First-principles data

[PBE0-D3(BJ)/SMD//B3LYP-D4] CH3C(O)OOH + SiH2F(SiH3) reaction yielding CH3COOH + SiHF(OH)(SiH3) in water, undissociated molecules at 1 mol/L in pure water, no explicit solvent (remark: checked against only a few measurements): Gibbs free energy of reaction at 25 °C = -433.0 kJ mol⁻¹
[ωB97M-V/C-PCM//B3LYP-D4] the aqueous reaction H2O2 + Si(OH)3(Ge(GeH3)3) → H2O + Si(OH)3(OGe(GeH3)3), undissociated molecules at 1 mol/L in pure water, no explicit solvent (remark: checked against only a few measurements): Gibbs free energy of reaction at 25 °C = -444.2 kJ mol⁻¹
[ωB97M-V/C-PCM//B3LYP-D4] H2O + GeF2(OH)(SiH3) reaction yielding GeF2(OH)2 + SiH4 in water, undissociated molecules at 1 mol/L in pure water, no explicit solvent (remark: checked against only a few measurements): Gibbs free energy of reaction at 25 °C = -11.2 kJ mol⁻¹
[ωB97M-V/SMD//B3LYP-D4] Si(CH3)2(OSiH3)(CH2CH3) + HF reaction yielding SiF(CH3)2(CH2CH3) + SiH3(OH) in water, undissociated molecules at 1 mol/L in pure water, no explicit solvent (remark: checked against only a few measurements; the continuum hydrates HF too weakly): Gibbs free energy of reaction at 25 °C = -35.5 kJ mol⁻¹, reaction energy (electronic, no ZPE or thermal corrections) = -29.7 kJ mol⁻¹
[LC-ωPBE-D3(BJ)/SMD//B3LYP-D4] the aqueous reaction HOCl + GeH(GeH3)3 → HCl + Ge(OH)(GeH3)3, undissociated molecules at 1 mol/L in pure water, no explicit solvent (remark: checked against only a few measurements): Gibbs free energy of reaction at 25 °C = -267.4 kJ mol⁻¹
[r2SCAN-D4/SMD//B3LYP-D4] SiF(SiH3)3 + NH2OH reaction yielding SiF(ONH2)(SiH3)2 + SiH4 in water, undissociated molecules at 1 mol/L in pure water, no explicit solvent (remark: checked against only a few measurements): Gibbs free energy of reaction at 25 °C = -84.9 kJ mol⁻¹
[PBE0-D3(BJ)/SMD//B3LYP-D4] HF + Si(OH)2(CH2OH)(OSiH3) reaction yielding SiF(OH)2(CH2OH) + SiH3(OH) in water, undissociated molecules at 1 mol/L in pure water, no explicit solvent (remark: checked against only a few measurements; the continuum hydrates HF too weakly): Gibbs free energy of reaction at 25 °C = -29.9 kJ mol⁻¹
[ωB97M-V/SMD//B3LYP-D4] the aqueous reaction H3PO4 + AlCl2(AsH2)(H2O) → P(O)(OH)2(OAlCl2(H2O)) + AsH3, undissociated molecules at 1 mol/L in pure water, no explicit solvent (remark: checked against only a few measurements): Gibbs free energy of reaction at 25 °C = -111.1 kJ mol⁻¹, reaction energy (electronic, no ZPE or thermal corrections) = -115.8 kJ mol⁻¹
[DLPNO-CCSD(T)/CBS//B3LYP-D4 plus ωB97M-V/SMD solvation] the aqueous reaction H2O2 + Sc(OH)2(OScCl2(H2O))(H2O) → ScCl2(OOH)(H2O) + Sc(OH)3(H2O), undissociated molecules at 1 mol/L in pure water, no explicit solvent (remark: checked against only a few measurements): Gibbs free energy of reaction at 25 °C = 21.5 kJ mol⁻¹
[ωB97M-V/C-PCM//B3LYP-D4] reaction H2O + Si(OH)3(Ge(GeH3)3) → Si(OH)4 + GeH(GeH3)3 in aqueous solution, undissociated molecules at 1 mol/L in pure water, no explicit solvent (remark: checked against only a few measurements): Gibbs free energy of reaction at 25 °C = -108.0 kJ mol⁻¹
[r2SCAN-D4/SMD//B3LYP-D4] the aqueous reaction HCl + Hf(OH)(OSiH3)3 → SiH3(OH) + HfCl(OH)(OSiH3)2, undissociated molecules at 1 mol/L in pure water, no explicit solvent (remark: checked against only a few measurements): Gibbs free energy of reaction at 25 °C = -21.2 kJ mol⁻¹
[ωB97M-V/SMD//B3LYP-D4] HCl + TiF3(NH2) reaction yielding NH3 + TiF3Cl in water, undissociated molecules at 1 mol/L in pure water, no explicit solvent (remark: checked against only a few measurements): Gibbs free energy of reaction at 25 °C = -50.6 kJ mol⁻¹, reaction energy (electronic, no ZPE or thermal corrections) = -61.5 kJ mol⁻¹